Formula & Symmetry & Theory & Lowest zone-center optical phonon frequency (negative if imaginary) [cm^-1] & Phonon-induced electrical resistivity parallel to the basal plane at 300 K [uOhm cm] & c-axis electron-phonon resistivity at 300 K [uOhm cm] & EPC constant λ & Electron MFP at 300 K [nm] \\
\hline
YPdAuAg & I-4m2 & DFT (PBEsol) & 99.54 & 9.619 & 12.65 & 0.176 & 17.31 \\